Computed values

crystal & theory & bulk modulus [GPa] \\
\hline
gamma-Be$_{2}$(BO$_{3}$)F & r2SCAN & 132 \\